Simulation summary

Formula  System  Method  Remark  Result
gaseous RuCl  name: ruthenium monochloride  ωB97M-V//ωB97X-D3(BJ)  -  Ru 5s share of the extra electron's orbital in the relaxed anion 70 %; Cl 3p share of the extra electron's orbital in the relaxed anion 8 %; Ru 4d share of the extra electron's orbital in the relaxed anion 4 %; share of the extra electron's orbital in the relaxed anion that lies outside the free atoms' occupied shells 15 %; root-mean-square radius of the extra electron's orbital in the relaxed anion 2.2 Å
gaseous Ru(EtCp)  name: (ethylcyclopentadienyl)ruthenium  ωB97M-V//ωB97X-D3(BJ)  a ground state's spin is unsure  Ru 5s share of the extra electron's orbital in the relaxed anion 78 %; share of the extra electron's orbital in the relaxed anion that lies outside the free atoms' occupied shells 16 %; root-mean-square radius of the extra electron's orbital in the relaxed anion 2.8 Å
gaseous Ru(NH2)2  name: diamidoruthenium  ωB97M-V//ωB97X-D3(BJ)  a structure keeps a stray imaginary mode  Ru 5s share of the extra electron's orbital in the relaxed anion 53 %; Ru 4d share of the extra electron's orbital in the relaxed anion 43 %; root-mean-square radius of the extra electron's orbital in the relaxed anion 1.9 Å
gaseous RuO2  name: ruthenium dioxide  ωB97M-V//ωB97X-D3(BJ)  -  Ru 5s share of the extra electron's orbital in the relaxed anion 49 %; Ru 4d share of the extra electron's orbital in the relaxed anion 29 %; O 2p share of the extra electron's orbital in the relaxed anion 16 %; share of the extra electron's orbital in the relaxed anion that lies outside the free atoms' occupied shells 5 %; root-mean-square radius of the extra electron's orbital in the relaxed anion 1.7 Å